Relaxed structures from a DFT study of As substituting for Si at the coincidence interface of tetragonal MoSi2(110) with N-terminated WC-type TaN(0001)

They can include metastable forms and reference structures, such as a clean host or a free molecule. Learned potentials proposed many of the starting structures, and made any amorphous part.

A periodic cell (AsMo26N36Si51Ta27), relaxed in r2SCAN with the first 30 atoms held:
141
Lattice="9.0347 0 0 4.4959 7.8367 0 0.5034 -0.3891 24.8409" pbc="T T T"
Ta 1.524 0.861 20.766
Ta 4.496 0.863 20.803
Ta 2.999 3.505 20.783
Ta 9.02 3.482 20.843
Ta 4.472 6.081 20.781
Ta 7.511 6.122 20.767
Ta 10.539 6.083 20.791
Ta 7.519 0.87 20.866
Ta 6.007 3.479 20.857
N 9.16 1.657 22.003
N 10.509 4.342 21.984
N 4.483 4.357 21.986
N 7.504 4.51 22
N 12.018 6.946 21.991
N 2.969 1.717 22.114
N 5.902 1.678 22.077
N 5.995 6.963 22.062
N 8.972 6.95 22.118
Mo 2.975 -0.02 23.654
Si 9.589 1.343 23.716
Si 7.448 5.036 23.714
Si 5.285 6.551 23.707
Si 5.327 1.342 23.775
Si 2.987 2.552 23.764
Si 9.707 6.548 23.767
Mo 9.79 3.927 23.936
Mo 7.496 -0.088 23.971
Mo 5.165 3.935 23.969
Si 11.974 5.192 24.121
Si 7.537 2.621 24.21
Si 3.57 1.004 1.237
Si 5.872 7.57 1.176
Si 8.128 0.986 1.297
Mo 5.833 2.315 1.337
Mo 10.377 2.325 1.258
Si 3.603 3.627 1.296
Si 10.344 4.927 1.345
Si 5.823 4.966 1.296
Mo 8.105 6.251 1.259
Mo 12.634 6.253 1.344
Si 10.358 7.564 1.299
Si 8.14 3.651 1.401
Mo 2.472 0.366 3.532
Si 9.263 1.672 3.537
Si 2.449 2.963 3.53
Si 6.989 5.61 3.539
Si 9.212 6.892 3.534
Mo 6.986 0.373 3.559
Si 4.728 1.672 3.567
Si 6.963 2.967 3.573
Mo 4.725 4.28 3.559
Mo 9.241 4.287 3.563
Si 11.518 5.607 3.558
Si 4.709 6.896 3.556
Si 3.581 1.004 5.805
Si 8.103 1.009 5.813
Mo 5.855 2.318 5.812
Mo 10.365 2.321 5.794
Si 3.604 3.639 5.796
Si 8.122 3.636 5.819
Si 5.841 4.935 5.797
Si 10.362 4.936 5.82
Mo 8.109 6.242 5.801
Mo 12.621 6.252 5.81
Si 5.849 7.553 5.813
Si 10.377 7.558 5.816
Si 2.417 2.942 8.003
Mo 4.725 4.306 8.022
Mo 2.468 0.356 8.058
Mo 6.998 0.366 8.103
Si 9.24 1.65 8.081
Si 4.724 1.678 8.068
Si 6.975 2.982 8.07
Mo 9.245 4.28 8.068
Si 6.99 5.602 8.06
Si 11.514 5.604 8.103
Si 4.719 6.902 8.124
Si 9.233 6.889 8.054
Si 3.546 3.549 10.069
Mo 5.794 2.413 10.226
Si 3.54 0.976 10.331
Mo 10.36 2.297 10.276
Si 8.113 3.642 10.312
Si 10.385 4.842 10.344
Si 5.89 4.955 10.299
Mo 8.131 6.223 10.281
Mo 12.659 6.173 10.313
Si 10.232 7.674 10.288
Si 8.091 1.135 10.463
Si 5.899 7.495 10.48
Si 4.289 4.423 12.133
Si 6.374 1.156 12.255
Mo 10.762 6.371 12.293
As 2.29 2.999 12.476
Si 8.079 5.733 12.639
Mo 8.823 0.08 12.661
N 6 1.719 13.84
N 8.985 1.735 13.83
N 2.924 1.853 13.831
N 10.554 4.286 13.769
N 4.536 4.381 13.846
N 7.578 4.477 13.757
N 9.054 6.852 13.765
N 5.918 7.015 13.824
N 12.011 6.936 13.911
Ta 1.488 0.864 15.043
Ta 4.482 0.875 15.016
Ta 6.045 3.502 15.018
Ta 9.004 3.473 15.007
Ta 7.513 0.873 15.117
Ta 3.037 3.507 15.136
Ta 4.519 6.095 15.097
Ta 7.476 6.147 15.103
Ta 10.527 6.055 15.113
N 3.016 1.745 16.522
N 6.004 1.745 16.519
N 10.519 4.344 16.522
N 4.538 4.358 16.529
N 7.517 4.359 16.508
N 9.016 6.976 16.518
N 9.017 1.732 16.552
N 5.986 6.974 16.554
N 12.027 6.972 16.573
Ta 1.5 0.876 17.932
Ta 4.512 0.875 17.93
Ta 3.005 3.481 17.941
Ta 6.017 3.483 17.935
Ta 9.018 3.479 17.932
Ta 4.498 6.095 17.946
Ta 7.509 6.098 17.939
Ta 10.517 6.098 17.949
Ta 7.518 0.874 17.966
N 3.009 1.752 19.34
N 4.509 4.35 19.335
N 10.518 4.349 19.334
N 5.993 6.966 19.331
N 9.023 6.97 19.344
N 12.02 6.967 19.345
N 6.008 1.743 19.377
N 9.032 1.747 19.358
N 7.516 4.355 19.351

A slab (AsMo26N36Si51Ta27), relaxed in r2SCAN with the first 30 atoms held:
141
Lattice="9.0347 0 0 4.4959 7.8367 0 0 0 36.56" pbc="T T F"
Ta 1.524 0.861 13.285
Ta 4.496 0.863 13.322
Ta 2.999 3.505 13.303
Ta 4.472 6.081 13.3
Ta 7.511 6.122 13.287
Ta 10.539 6.083 13.31
Ta 7.519 0.87 13.385
Ta 6.007 3.479 13.376
Ta 9.02 3.482 13.363
N 9.16 1.657 14.522
N 10.509 4.342 14.503
N 4.483 4.357 14.505
N 7.504 4.51 14.52
N 12.018 6.946 14.511
N 2.969 1.717 14.634
N 5.902 1.678 14.597
N 5.995 6.963 14.581
N 8.972 6.95 14.637
Si 9.589 1.343 16.235
Si 7.448 5.036 16.233
Si 5.285 6.551 16.226
Mo 7.471 7.817 16.174
Si 5.327 1.342 16.294
Si 2.987 2.552 16.283
Si 9.707 6.548 16.286
Mo 5.165 3.935 16.488
Mo 9.79 3.927 16.455
Mo 11.992 7.749 16.491
Si 11.974 5.192 16.64
Si 7.537 2.621 16.73
N 6.027 1.749 6.52
N 9.043 1.748 6.514
N 3.018 1.75 6.503
N 4.517 4.361 6.507
N 7.527 4.364 6.513
N 10.538 4.361 6.506
N 6.013 6.973 6.498
N 9.027 6.974 6.504
N 12.038 6.975 6.509
Ta 1.507 0.871 7.495
Ta 4.515 0.873 7.505
Ta 7.528 0.877 7.516
Ta 3.004 3.484 7.493
Ta 6.018 3.485 7.514
Ta 9.023 3.484 7.51
Ta 4.505 6.1 7.492
Ta 7.513 6.101 7.496
Ta 10.524 6.1 7.495
N 3.004 1.74 9.08
N 6.017 1.742 9.1
N 9.018 1.742 9.092
N 4.506 4.349 9.082
N 7.51 4.347 9.091
N 10.519 4.351 9.08
N 5.998 6.965 9.075
N 9.011 6.968 9.081
N 12.021 6.973 9.084
Ta 1.5 0.871 10.449
Ta 2.999 3.482 10.449
Ta 4.496 6.095 10.448
Ta 7.509 6.096 10.45
Ta 4.512 0.871 10.463
Ta 7.522 0.872 10.477
Ta 6.011 3.482 10.474
Ta 9.019 3.482 10.466
Ta 10.52 6.096 10.451
N 5.99 6.96 11.848
N 6.012 1.74 11.904
N 9.031 1.742 11.881
N 3.007 1.754 11.862
N 4.5 4.353 11.856
N 7.516 4.359 11.88
N 10.523 4.353 11.856
N 9.024 6.963 11.864
N 12.022 6.965 11.859
Si 6.376 7.183 18.544
Si 4.073 0.617 18.608
Mo 1.846 1.939 18.631
Mo 8.608 5.864 18.63
Si 8.632 0.6 18.667
Mo 6.338 1.929 18.706
Si 4.107 3.241 18.666
Si 10.847 4.54 18.711
Si 6.326 4.579 18.665
Mo 4.102 5.866 18.712
Si 10.862 7.178 18.667
Si 8.642 3.263 18.77
Si 5.231 1.288 20.945
Si 9.769 1.289 20.922
Si 2.952 2.578 20.907
Si 7.465 2.582 20.947
Mo 5.227 3.894 20.938
Mo 9.743 3.902 20.939
Si 7.489 5.223 20.919
Si 12.019 5.22 20.932
Si 5.214 6.511 20.924
Si 9.714 6.507 20.905
Mo 7.472 7.818 20.912
Mo 11.986 7.825 20.935
Si 4.085 0.627 23.194
Si 8.613 0.628 23.196
Mo 1.839 1.941 23.192
Mo 6.362 1.933 23.2
Si 4.104 3.251 23.182
Si 8.623 3.25 23.191
Si 6.342 4.548 23.197
Si 10.856 4.544 23.207
Mo 4.086 5.87 23.181
Mo 8.607 5.859 23.183
Si 6.357 7.175 23.19
Si 10.871 7.172 23.185
Mo 5.221 3.909 25.414
Si 2.982 5.2 25.409
Si 5.226 1.313 25.46
Si 9.757 1.294 25.471
Si 2.967 2.586 25.494
Si 7.486 2.604 25.468
Mo 9.748 3.898 25.457
Si 7.497 5.216 25.457
Si 5.227 6.513 25.47
Si 9.71 6.501 25.452
Mo 7.462 7.818 25.455
Mo 11.99 7.81 25.476
Mo 6.357 1.998 27.617
Si 6.372 4.54 27.617
Si 10.971 4.507 27.569
Si 10.728 7.33 27.643
Si 4.069 0.666 27.726
Si 8.587 0.769 27.745
Mo 1.828 1.924 27.694
Mo 4.128 5.835 27.651
Mo 8.633 5.863 27.687
Si 6.489 7.134 27.842
Si 4.196 3.235 27.895
Si 8.587 3.281 27.913
Mo 10.861 5.954 29.57
Mo 4.667 7.092 29.643
Si 7.097 0.577 29.668
Si 10.828 3.353 29.692
Si 3.949 4.682 30.028
As 8.782 4.604 30.146

A slab (AsMo26N36Si51Ta27), relaxed in r2SCAN with the first 30 atoms held:
141
Lattice="9.0347 0 0 4.4959 7.8367 0 0 0 36.56" pbc="T T F"
Ta 1.524 0.861 13.285
Ta 4.496 0.863 13.322
Ta 2.999 3.505 13.303
Ta 4.472 6.081 13.3
Ta 7.511 6.122 13.287
Ta 10.539 6.083 13.31
Ta 7.519 0.87 13.385
Ta 6.007 3.479 13.376
Ta 9.02 3.482 13.363
N 9.16 1.657 14.522
N 10.509 4.342 14.503
N 4.483 4.357 14.505
N 7.504 4.51 14.52
N 12.018 6.946 14.511
N 2.969 1.717 14.634
N 5.902 1.678 14.597
N 5.995 6.963 14.581
N 8.972 6.95 14.637
Si 9.589 1.343 16.235
Si 7.448 5.036 16.233
Si 5.285 6.551 16.226
Mo 7.471 7.817 16.174
Si 5.327 1.342 16.294
Si 2.987 2.552 16.283
Si 9.707 6.548 16.286
Mo 5.165 3.935 16.488
Mo 9.79 3.927 16.455
Mo 11.992 7.749 16.491
Si 11.974 5.192 16.64
Si 7.537 2.621 16.73
N 6.027 1.749 6.52
N 9.043 1.748 6.514
N 3.018 1.75 6.503
N 4.517 4.361 6.507
N 7.527 4.364 6.513
N 10.538 4.361 6.506
N 6.013 6.973 6.498
N 9.027 6.974 6.504
N 12.038 6.976 6.509
Ta 1.507 0.871 7.495
Ta 4.515 0.873 7.505
Ta 7.528 0.877 7.516
Ta 3.004 3.484 7.493
Ta 6.018 3.485 7.514
Ta 9.023 3.484 7.51
Ta 4.505 6.1 7.492
Ta 7.513 6.101 7.496
Ta 10.524 6.1 7.495
N 3.004 1.74 9.08
N 6.017 1.742 9.1
N 9.018 1.742 9.092
N 4.506 4.349 9.082
N 7.51 4.347 9.091
N 10.519 4.351 9.08
N 5.998 6.964 9.075
N 9.012 6.967 9.081
N 12.021 6.973 9.084
Ta 1.5 0.871 10.449
Ta 2.999 3.482 10.449
Ta 4.496 6.095 10.448
Ta 7.509 6.096 10.45
Ta 4.512 0.871 10.463
Ta 7.522 0.872 10.477
Ta 6.011 3.482 10.474
Ta 9.019 3.482 10.466
Ta 10.52 6.096 10.451
N 5.99 6.96 11.848
N 6.012 1.74 11.904
N 9.031 1.742 11.881
N 3.007 1.754 11.862
N 4.5 4.353 11.856
N 7.516 4.358 11.88
N 10.523 4.353 11.856
N 9.024 6.963 11.864
N 12.022 6.965 11.859
Si 6.376 7.183 18.543
Si 4.073 0.617 18.607
Mo 1.846 1.938 18.632
Mo 8.608 5.864 18.632
Si 8.632 0.599 18.666
Mo 6.338 1.929 18.707
Si 4.107 3.24 18.666
Si 10.847 4.539 18.712
Si 6.327 4.578 18.664
Mo 4.102 5.865 18.713
Si 10.863 7.177 18.668
Si 8.643 3.263 18.77
Si 5.233 1.287 20.943
Si 9.768 1.288 20.919
Si 2.952 2.578 20.906
Si 7.467 2.581 20.948
Mo 5.228 3.893 20.937
Mo 9.745 3.901 20.941
Si 7.491 5.222 20.917
Si 12.02 5.219 20.934
Si 5.213 6.51 20.927
Si 9.715 6.505 20.905
Mo 7.472 7.817 20.915
Mo 11.987 7.824 20.936
Si 4.087 0.624 23.186
Si 8.613 0.626 23.198
Mo 1.837 1.943 23.193
Mo 6.365 1.931 23.198
Si 4.104 3.251 23.178
Si 8.627 3.251 23.196
Si 6.346 4.548 23.186
Si 10.86 4.547 23.216
Mo 4.086 5.867 23.187
Mo 8.611 5.854 23.188
Si 6.355 7.171 23.191
Si 10.873 7.168 23.185
Si 5.229 1.302 25.448
Mo 5.221 3.906 25.402
Mo 7.459 7.813 25.445
Si 9.76 1.29 25.469
Si 2.967 2.581 25.462
Si 7.486 2.603 25.461
Mo 9.752 3.903 25.489
Si 7.494 5.21 25.455
Si 12.015 5.209 25.45
Si 5.221 6.506 25.48
Si 9.719 6.503 25.457
Mo 11.99 7.805 25.477
Mo 6.344 1.994 27.604
Si 6.358 4.534 27.63
Si 4.072 0.665 27.697
Si 8.561 0.769 27.7
Mo 1.832 1.903 27.682
Si 4.169 3.229 27.716
Si 11.002 4.466 27.658
Mo 4.159 5.803 27.69
Mo 8.623 5.886 27.678
Si 10.722 7.303 27.684
Si 6.465 7.12 27.809
Si 8.559 3.294 27.914
Si 7.084 0.601 29.647
Mo 10.923 5.913 29.634
Si 10.358 3.183 29.717
Mo 4.732 7.306 29.656
Si 8.703 4.761 29.99
As 4.112 4.955 30.26

A slab (AsMo26N36Si51Ta27), relaxed in r2SCAN with the first 30 atoms held:
141
Lattice="9.0347 0 0 4.4959 7.8367 0 0 0 36.56" pbc="T T F"
Ta 1.524 0.861 13.285
Ta 4.496 0.863 13.322
Ta 2.999 3.505 13.303
Ta 4.472 6.081 13.3
Ta 7.511 6.122 13.287
Ta 10.539 6.083 13.31
Ta 7.519 0.87 13.385
Ta 6.007 3.479 13.376
Ta 9.02 3.482 13.363
N 9.16 1.657 14.522
N 10.509 4.342 14.503
N 4.483 4.357 14.505
N 7.504 4.51 14.52
N 12.018 6.946 14.511
N 2.969 1.717 14.634
N 5.902 1.678 14.597
N 5.995 6.963 14.581
N 8.972 6.95 14.637
Si 9.589 1.343 16.235
Si 7.448 5.036 16.233
Si 5.285 6.551 16.226
Mo 7.471 7.817 16.174
Si 5.327 1.342 16.294
Si 2.987 2.552 16.283
Si 9.707 6.548 16.286
Mo 5.165 3.935 16.488
Mo 9.79 3.927 16.455
Mo 11.992 7.749 16.491
Si 11.974 5.192 16.64
Si 7.537 2.621 16.73
N 6.027 1.749 6.52
N 9.043 1.748 6.514
N 3.018 1.75 6.503
N 4.517 4.361 6.507
N 7.527 4.364 6.513
N 10.538 4.361 6.506
N 6.013 6.973 6.497
N 9.027 6.974 6.504
N 12.038 6.976 6.509
Ta 1.507 0.871 7.495
Ta 4.515 0.873 7.505
Ta 7.528 0.877 7.516
Ta 3.004 3.484 7.493
Ta 6.018 3.485 7.514
Ta 9.023 3.484 7.51
Ta 4.505 6.1 7.492
Ta 7.513 6.101 7.496
Ta 10.524 6.1 7.495
N 3.004 1.74 9.08
N 6.017 1.742 9.1
N 9.018 1.742 9.092
N 4.506 4.349 9.082
N 7.51 4.347 9.091
N 10.519 4.351 9.08
N 5.998 6.965 9.075
N 9.011 6.968 9.081
N 12.021 6.973 9.084
Ta 1.5 0.871 10.449
Ta 2.999 3.482 10.449
Ta 4.496 6.095 10.448
Ta 7.509 6.096 10.45
Ta 4.512 0.871 10.463
Ta 7.522 0.872 10.477
Ta 6.011 3.482 10.474
Ta 9.019 3.482 10.466
Ta 10.52 6.096 10.451
N 5.99 6.96 11.848
N 6.012 1.74 11.904
N 9.031 1.742 11.881
N 3.007 1.754 11.862
N 4.5 4.353 11.856
N 7.516 4.359 11.879
N 10.523 4.353 11.855
N 9.024 6.963 11.864
N 12.022 6.965 11.859
Si 6.377 7.183 18.542
Si 4.073 0.616 18.607
Mo 1.847 1.938 18.634
Mo 8.608 5.864 18.633
Si 8.632 0.599 18.666
Mo 6.339 1.929 18.708
Si 4.108 3.24 18.665
Si 10.847 4.539 18.711
Si 6.327 4.578 18.664
Mo 4.102 5.865 18.714
Si 10.863 7.177 18.667
Si 8.643 3.263 18.769
Si 5.232 1.287 20.943
Si 9.77 1.288 20.921
Si 2.953 2.577 20.907
Si 7.466 2.58 20.946
Mo 5.228 3.893 20.939
Mo 9.744 3.901 20.941
Si 7.491 5.222 20.918
Si 12.02 5.219 20.93
Si 5.214 6.51 20.925
Si 9.715 6.506 20.906
Mo 7.473 7.817 20.917
Mo 11.987 7.824 20.938
Si 4.087 0.626 23.193
Si 8.614 0.624 23.197
Mo 1.837 1.942 23.197
Mo 6.363 1.93 23.198
Si 4.104 3.25 23.182
Si 8.624 3.248 23.193
Si 6.344 4.547 23.192
Si 10.861 4.544 23.204
Mo 4.088 5.868 23.183
Mo 8.612 5.854 23.193
Si 6.359 7.173 23.188
Si 10.874 7.17 23.188
Mo 5.221 3.909 25.405
Si 12.015 5.2 25.424
Si 5.231 1.31 25.454
Si 9.766 1.286 25.473
Si 2.967 2.585 25.493
Si 7.478 2.598 25.454
Mo 9.739 3.901 25.485
Si 7.494 5.215 25.456
Si 5.23 6.509 25.463
Si 9.715 6.505 25.461
Mo 7.466 7.816 25.458
Mo 11.997 7.803 25.479
Mo 6.354 1.991 27.593
Si 6.376 4.528 27.624
Si 10.969 4.511 27.61
Mo 4.143 5.82 27.63
Si 4.078 0.664 27.712
Si 8.588 0.752 27.738
Mo 1.849 1.919 27.708
Mo 8.646 5.866 27.705
Si 10.733 7.319 27.665
Si 4.198 3.237 27.828
Si 8.584 3.242 27.81
Si 6.467 7.115 27.829
Mo 10.96 5.967 29.599
Mo 4.703 7.126 29.656
As 7.099 0.637 29.811
Si 2.119 3.325 29.762
Si 8.983 4.469 29.854
Si 4.078 4.725 30.038

A slab (AsMo26N36Si51Ta27), relaxed in r2SCAN with the first 30 atoms held:
141
Lattice="9.0347 0 0 4.4959 7.8367 0 0 0 36.56" pbc="T T F"
Ta 1.524 0.861 13.285
Ta 4.496 0.863 13.322
Ta 2.999 3.505 13.303
Ta 4.472 6.081 13.3
Ta 7.511 6.122 13.287
Ta 10.539 6.083 13.31
Ta 7.519 0.87 13.385
Ta 6.007 3.479 13.376
Ta 9.02 3.482 13.363
N 9.16 1.657 14.522
N 10.509 4.342 14.503
N 4.483 4.357 14.505
N 7.504 4.51 14.52
N 12.018 6.946 14.511
N 2.969 1.717 14.634
N 5.902 1.678 14.597
N 5.995 6.963 14.581
N 8.972 6.95 14.637
Si 9.589 1.343 16.235
Si 7.448 5.036 16.233
Si 5.285 6.551 16.226
Mo 7.471 7.817 16.174
Si 5.327 1.342 16.294
Si 2.987 2.552 16.283
Si 9.707 6.548 16.286
Mo 5.165 3.935 16.488
Mo 9.79 3.927 16.455
Mo 11.992 7.749 16.491
Si 11.974 5.192 16.64
Si 7.537 2.621 16.73
N 6.027 1.749 6.52
N 9.043 1.748 6.514
N 3.018 1.75 6.503
N 4.517 4.361 6.507
N 7.527 4.364 6.513
N 10.538 4.361 6.506
N 6.013 6.973 6.497
N 9.027 6.974 6.504
N 12.038 6.976 6.509
Ta 1.507 0.871 7.495
Ta 4.515 0.873 7.505
Ta 7.528 0.877 7.516
Ta 3.004 3.484 7.493
Ta 6.018 3.485 7.514
Ta 9.023 3.484 7.51
Ta 4.505 6.1 7.492
Ta 7.513 6.101 7.496
Ta 10.524 6.1 7.495
N 3.004 1.74 9.08
N 6.017 1.742 9.1
N 9.018 1.742 9.092
N 4.506 4.349 9.082
N 7.51 4.347 9.091
N 10.519 4.351 9.08
N 5.998 6.965 9.075
N 9.011 6.968 9.081
N 12.021 6.973 9.084
Ta 1.5 0.871 10.449
Ta 2.999 3.482 10.449
Ta 4.496 6.095 10.448
Ta 7.509 6.096 10.45
Ta 4.512 0.871 10.463
Ta 7.522 0.872 10.477
Ta 6.011 3.482 10.474
Ta 9.019 3.482 10.466
Ta 10.52 6.096 10.451
N 5.99 6.96 11.848
N 6.012 1.74 11.904
N 9.031 1.742 11.881
N 3.007 1.754 11.862
N 4.5 4.353 11.856
N 7.516 4.358 11.879
N 10.523 4.353 11.856
N 9.024 6.963 11.864
N 12.022 6.965 11.859
Si 6.378 7.182 18.543
Si 4.074 0.616 18.606
Mo 1.847 1.938 18.635
Mo 8.609 5.864 18.634
Si 8.632 0.599 18.666
Mo 6.339 1.928 18.709
Si 4.108 3.239 18.665
Si 10.847 4.538 18.711
Si 6.327 4.577 18.664
Mo 4.103 5.864 18.714
Si 10.863 7.177 18.666
Si 8.644 3.263 18.768
Si 5.233 1.285 20.945
Si 9.771 1.286 20.92
Si 2.954 2.576 20.907
Si 7.467 2.579 20.946
Mo 5.229 3.892 20.94
Mo 9.745 3.9 20.943
Si 7.492 5.221 20.916
Si 12.022 5.218 20.929
Si 5.216 6.51 20.925
Si 9.715 6.505 20.905
Mo 7.474 7.816 20.92
Mo 11.988 7.822 20.937
Si 4.086 0.624 23.198
Si 8.618 0.625 23.191
Mo 1.842 1.935 23.202
Mo 6.364 1.927 23.198
Si 4.105 3.246 23.182
Si 8.625 3.246 23.193
Si 6.346 4.545 23.188
Si 10.861 4.542 23.202
Mo 4.09 5.867 23.182
Mo 8.609 5.857 23.194
Si 6.361 7.173 23.196
Si 10.874 7.168 23.186
Mo 5.223 3.906 25.397
Si 2.98 5.193 25.413
Si 5.231 1.306 25.458
Si 9.765 1.288 25.48
Si 2.967 2.583 25.499
Si 7.477 2.597 25.453
Mo 9.741 3.897 25.471
Si 7.5 5.208 25.452
Si 5.228 6.507 25.459
Si 9.716 6.501 25.457
Mo 7.472 7.82 25.501
Mo 11.997 7.807 25.468
Mo 6.348 1.979 27.61
Si 6.385 4.511 27.61
Si 10.955 4.514 27.591
Mo 4.128 5.824 27.615
Si 10.82 7.257 27.632
Si 8.585 0.771 27.746
Mo 1.834 1.929 27.721
Mo 8.651 5.845 27.698
Si 8.572 3.234 27.825
Si 4.208 3.305 27.822
Si 6.395 7.017 27.781
As 4.069 0.615 27.964
Mo 10.948 5.944 29.616
Mo 4.746 7.191 29.641
Si 7.11 0.571 29.673
Si 2.196 3.367 29.729
Si 8.98 4.443 29.858
Si 4.104 4.792 30.067
